Q: What does DFT-PBE give for Nb₃W₂Mo [P3m1] (+0.8% uniaxial strain along [11-20])?
A: The calculated energy band gap is 0.00 eV.